DFT results

- BaPb₄Se₅(010) in Immm, 6.2-Å-thick slab: DFT-r2SCAN ionization potential 4.4 eV